Compound, Case, Functional, Remark, Result
Si(100)-(2×1) slab with one NH2 at the same end of every dimer in a row and one H at the opposite end, "O atom (in CO2; bonded to C, and to Si of the surface) of reacted CO2 (inserted into a surface Si-Si bond), areal coverage of 0.85 per square nanometer", r2SCAN+rVV10, other products may be lower, d(O–C) 1.35 Å; bond length between adsorbate O and surface Si 1.69 Å; perpendicular height above the outermost heavy atom of the adsorbate-free substrate -0.4 Å
amorphous SiO2 bearing 4.1 OH groups per square nanometer, "O atom (in C2H5OSi; bonded to C and Si) of the adsorbed product of the step O-H* + (O)2Si(OEt)2* → (O)3Si(OEt)* + EtOH (earlier: Si(OEt)4 binds at O-H and loses OEt as EtOH, then the grafted group loses OEt as EtOH to another O-H), areal coverage of 0.69 per square nanometer", r2SCAN+rVV10, "one small patch, and a learned potential made the glass; the surface is metastable, as it has a lower form; the product may have lower forms", d(O–C) 1.44 Å; d(O–Si) 1.60 Å; perpendicular height above the outermost heavy atom of the adsorbate-free substrate 1.2 Å
clean hexagonal 4H-SiC(11-20), "O atom (bonded to C, and to Si of the surface) of intact adsorbed acetic acid, areal coverage of 0.93 per square nanometer", r2SCAN+rVV10, "at best metastable, as a reacted form is lower", d(O–C) 1.40 Å; bond length between adsorbate O and surface Si 1.69 Å; perpendicular height above the outermost heavy atom of the adsorbate-free substrate 1.2 Å
bare Ge(100) slab with p(2×2) dimer buckling, "O atom (bonded to C, and to Ge of the surface; accepting an H bond from O) of intact adsorbed hexafluoroacetylacetone (enol), areal coverage of 0.78 per square nanometer", r2SCAN+rVV10, -, d(O–C) 1.35 Å; bond length between adsorbate O and surface Ge 1.89 Å; H···A hydrogen-bond length (accepted from O) 2.11 Å; perpendicular height above the outermost heavy atom of the adsorbate-free substrate 1.3 Å
pristine platinum (111) substrate, "O atom (in C6H5CoO; bonded to C) of the adsorbed product of the step CoCp(CO)2 → Co(C5H5)(CO)* + CO*, areal coverage of 0.94 per square nanometer", r2SCAN+rVV10, not fully relaxed in its magnetic state; the product may have lower forms, d(O–C) 1.17 Å; perpendicular height above the outermost heavy atom of the adsorbate-free substrate 2.8 Å
bare monoclinic HfO2(001), "O atom (in C5HF6O2; bonded to C, and to 2 Hf of the surface) of reacted hexafluoroacetylacetone (enol) (split into C5HF6O2 (on Hf and O) and H (on O)), coverage 0.95 per nm²", r2SCAN+rVV10, "the surface is metastable, as it has a lower form; other products may be lower", d(O–C) 1.42 Å; shortest O–Hf_surf bond distance 2.09 Å; longest O–Hf bond length to the surface 2.25 Å; perpendicular height above the outermost heavy atom of the adsorbate-free substrate -0.1 Å
pristine tungsten (110) substrate, "O atom (in C11H10Co2O5; bonded to C, and to W of the surface; one of 2 alike) of the adsorbed product of the step CCTBA → CO* + C11H10Co2O5* (CCTBA dissociates at its Co-C bond), areal coverage of 0.88 per square nanometer", r2SCAN+rVV10, the product may have lower forms, d(O–C) 1.27 Å; bond length between adsorbate O and surface W 2.14 Å; perpendicular height above the outermost heavy atom of the adsorbate-free substrate 2.2 Å